Simulation summary

Crystal & System & Functional & Remark & Reaction energy (from the separated reactants to the adsorbed products) [eV] \\
\hline
bare Ru(0001) & reaction Ru(PhEt)(Et-chd) → Ru(PhEt)* + Et-chd* (Ru(PhEt)(Et-chd) = (1-ethyl-1,4-cyclohexadiene)(ethylbenzene)ruthenium) at a full inhibitor layer of aniline (bound by aniline → C6H6N* + ½ H2; 1.9 per nm²), 1.57 nm² cell & r²SCAN+rVV10 & not checked against measurements; a spectator ligand has slipped on or left its metal; the inhibitors move aside, over an unknown barrier & -0.13 \\